First-principles data

When MgHfF6 (R-3) is calculated with DFT-r2SCAN (remark: without LO-TO splitting), the highest-frequency Γ mode without LO–TO splitting is 658 cm^-1. When BaInSn (P63mc) is calculated with DFT-r2SCAN, the phonon-limited resistivity at 300 K along the most conductive direction (r2SCAN) is 37.52 μΩ cm, the ratio of the largest to the smallest principal resistivity calculated with r2SCAN is 2.98, the phonon contribution to the resistivity at 77 K (Ziman formula, r2SCAN meta-GGA) is 15.12 μΩ cm, the phonon-limited temperature coefficient of resistivity α (r2SCAN, 300 K) is 0.34 % per K, the r2SCAN Drude scattering time τ at 300 K is 7.6 fs and the plasma energy ħω_p (r2SCAN) is 3.08 eV. We ran DFT-r2SCAN on Pd2Ga (Pnma) and found that its root-mean-square Fermi speed ⟨v_F²⟩^(1/2) is 5.61 10⁵ m/s and its largest plasma frequency divided by the smallest is 1.55. When Mn2BiSb (P-6m2) is calculated with DFT-r2SCAN, the smallest principal plasma frequency is 4.21 eV, the ħω_p (largest principal component) is 4.58 eV, the root-mean-square Fermi speed ⟨v_F²⟩^(1/2) is 6.58 10⁵ m/s, the ρλ product is 18.0 10⁻¹⁶ Ω m², the ρ_0λ along the optimal transport axis is 17.7 10⁻¹⁶ Ω m² and the highest ρλ among the transport axes is 18.7 10⁻¹⁶ Ω m². We ran r2SCAN+D4 on Cd3Te3O8Cl2 (P2_12_12) (remark: without LO-TO splitting) and found that its highest-frequency Γ mode without LO–TO splitting is 729 cm^-1. When VSi (Cmcm) is calculated with DFT-r2SCAN, the V/N is 13.0 Å^3/atom. When rhombohedral BTO (R3m) is calculated with DFT (LDA), the optical permittivity ε_opt is 6.24, the lowest zone-centre optical mode frequency is 158 cm^-1, the maximum zone-center phonon frequency with LO-TO splitting is 701 cm^-1 and the average polar-mode frequency ⟨ω⟩ is 167 cm^-1. Experimentally, BaTiO3 (P4mm) has an electronic permittivity of 5.76 (approximate, square of visible refractive index 2.4). We ran optB86b-vdW on GeTe (Pmn21) and found that its calculated band gap E_g is 0.50 eV. When GeTe (amorphous) is measured, the optical gap is 0.7 eV (298 K, Tauc gap).